LiBSe2 (I-42d); PET-OMat-S+D3(BJ) (machine-learned potential); volume: 17 Å³/atom
Cs2PbCl2At2 (I4/mmm), uniaxial strain ∥ [110]: +2%; PBEsol; volume: 44 Å³/atom
Pb2Sn2S3Se (R-3m), uniaxial strain ∥ [0001]: -4.5%; PBEsol; volume: 25 Å³/atom
Zn4SSe2Te (Amm2); PBEsol; mean electron mass: 0.10 m_e
Cs2KRbAu2P2 (Pm); r2SCAN; mean distance from Rb to its 15 nearest neighbours: 3.870 Å; mean distance from K to its 15 nearest neighbours: 3.873 Å
CsRbLa2O4 (P-6m2); vdW-DF-cx; volume: 20 Å³/atom
BaInGe (P3m1); BEEF-vdW; volume: 33 Å³/atom
VRu3 (Pm-3m); PBEsol (remark: doubtful: the k-mesh, or the interpolation on it, may be too coarse); lowest optical phonon at the zone centre (negative if imaginary): 143.0 cm⁻¹
magnetite (iron(II,III) oxide) (Fd-3m), uniaxial strain ∥ [001]: +1.5%; PBEsol (remark: doubtful); energy relative to the unstrained cell: 0.599 meV/atom; uniaxial stress, positive in tension: 1.476 GPa
PbGeTe4 (I422), +0.5% (001) biaxial strain; PBEsol; volume: 30 Å³/atom
Ba3Zn2O5 (Immm); r2SCAN; volume: 17 Å³/atom
Nb2CdCl6 (C2/m); r2SCAN+D3(BJ); energy of formation: -1.4 eV/atom